Simulation summary

Gd2Mo3O12 (P-421m), (201) surface, ending in O (out of 3 O) over O, O, Gd, 2 O (out of 3 O) and O, from the bulk band edges
functional: r2SCAN meta-GGA
ionization energy: 8.1 eV

rhombohedral Bi2Te3 (R-3m), (0001) surface, outermost layer Te, subsurface Bi, from the bulk band edges
functional: HSE06 hybrid DFT
ionization energy: 5.3 eV
lab value: Bi2Te3 (R-3m): ionisation energy 5.3 eV (photoemission threshold)

Ba4PtO6 (R-3c), (10-11) surface, outermost layer O, subsurface 2 Ba, from the bulk band edges
functional: r2SCAN meta-GGA
ionization energy: 2.4 eV

NaMo6Cl13 (P-1), (001) surface, outermost layer Na, subsurface Cl, from the bulk band edges
functional: r²SCAN+U+rVV10
ionization energy: 6.3 eV

baddeleyite-type TaON, (11-1) surface, outermost layer O, subsurface N, from the bulk band edges
functional: r2SCAN meta-GGA
ionization energy: 6.8 eV

NaBS2 (R-3c), (0001) surface, ending in NaBS2 over NaBS2, from the bulk band edges
functional: HSE06 hybrid DFT
ionization energy: 5.9 eV

C16H10AgClN2O4 (Pc), (10-2) surface, outermost layer 2 O, subsurface AgHCl, from the bulk band edges
functional: r²SCAN+rVV10
ionization energy: 7.0 eV

Zn4BeS5 (I-4m2), (1110) surface, ending in Zn4BeS5 over Zn4BeS5, from the bulk band edges
functional: r2SCAN meta-GGA
ionization energy: 6.3 eV

MoF3 (R-3c), (01-12) surface, outermost layer half a layer of F, subsurface F and Mo, from the bulk band edges
functional: r²SCAN+U
ionization energy: 7.2 eV

BaRe2O8·H2O (P-1), (001) surface, outermost layer half a layer of H, subsurface half a layer of O, half a layer of H and O, from the bulk band edges
functional: HSE06 hybrid DFT
ionization energy: 8.7 eV

C16H12MnN2O4 (P-1), (010) surface, ending in half a plane of H over half a plane of H and C, from the bulk band edges
functional: r²SCAN+rVV10
ionization energy: 4.0 eV

beta-TeO2 (Pbca), (010) surface, ending in O over Te, O and O, from the bulk band edges
functional: HSE06 hybrid DFT
ionization energy: 7.5 eV